crystal	symmetry	system	method	remark	result
Pb5SeTe4 (110) surface	I4/mmm	film 6.4 angstroms in thickness	DFT (PBEsol)	-	valence band maximum below the vacuum level 4.43 eV
Bi2Sb2STe5	Cm	(010) surface, 4.3 Å film	DFT (PBEsol)	-	γ_surf 0.26 J m-2
AuCuSn2 (10-10) surface	P-3m1	film 14.7 angstroms in thickness	DFT (PBEsol)	-	work function Φ 4.32 eV
Ga2SeS	P63mc	freestanding sheet, 4L	HSE06@PBE	doubtful	valence band maximum below the vacuum level 5.36 eV
HfNb2VC4	R3m	-	DFT (PBE)	-	DOS near E_F (about ±0.4 eV) 0.398 states/eV per atom
AgAl5 (100) surface	C2/m	film 14.1 angstroms in thickness	EAM (force field)	-	γ_surf 0.98 J m-2
Nowotny–Juza LiZnP	-	neutral V_Li, 24-atom supercell	PBE+D3(BJ)	doubtful	total magnetic moment per cell 0.064 Bohr magnetons; largest local magnetic moment (spin contribution) 0.008 Bohr magnetons
CsAg3S2	C2/m	(100) surface, 7.3 Å film	DFT (PBEsol)	-	electron affinity 3.18 eV
InGaSSe	R3m	freestanding sheet, 2L	PBE0@PBE	doubtful	electron affinity 3.44 eV
orthorhombic CsPbBr3 (010) surface	Pnma	film 4.5 angstroms in thickness	DFT (PBEsol)	-	γ_surf 0.13 J m-2
Ba3N	P-31m	neutral Ba vacancy, 24-atom cell, Ba-rich	DFT (PBEsol)	-	energy of formation 0.97 eV
Al5PAs3Sb	Cm	neutral As vacancy (site 1 of 3), 30-atom cell	DFT (PBE)	-	mean outward displacement of first-shell atoms from the defect site -0.434 angstrom; largest displacement of a host atom 1.151 angstrom